Calculated properties

compound	symmetry	system	method	remark	effective mass of electrons [mₑ]	observed
tetragonal calcium molybdenum tungsten oxide Ca<sub>2</sub>MoWO<sub>8</sub>	I-4	-	RPBE	doubtful	4.31	-
cubic mercury aluminum sulfide HgAl<sub>2</sub>S<sub>4</sub>	Fd-3m	-	DFT (LDA)	-	0.14	-
NaCl-type potassium bromide	-	-	DFT (LDA)	-	0.36	electron mass = 0.7 m_e (polaron, cyclotron resonance)
cubic BN (boron nitride)	F-43m	(001) biaxial strain, ε = +2%	non-SCC DFTB (tight binding)	-	0.59	-
cubic BAs	F-43m	at 7.5 GPa	DFT (PBE)	-	0.29	-
rock-salt barium sulphide	Fm-3m	(001) biaxial strain, ε = +2%	GLLB-SC	doubtful	0.47	-
KCl (muriate of potash)	-	pressurized to 4 GPa	r²SCAN+D3(BJ)	-	0.43	KCl (Fm-3m) at ambient pressure: electron mass = 0.922 m_e (polaron mass, cyclotron resonance)
zinc-blende AlAs	F-43m	-1% uniaxial strain along [111]	TASK	-	0.31	unstrained AlAs (F-43m): electron mass = 0.71 m_e (low temperature)
tetragonal CaMoO<sub>4</sub> (calcium molybdenum oxide)	I4<sub>1</sub>/amd	-	DFT (PBEsol)	-	1.14	-
InAlP2	P-4m2	on the lattice of GaAlP2	GLLB-SC	-	0.36	-
cubic ordered CaSe<sub>0.25</sub>S<sub>0.75</sub>	Pm-3m	-	DFT (PBE)	-	0.41	-
MgCdZnTe3	P3m1	-	DFT (LDA)	-	0.09	-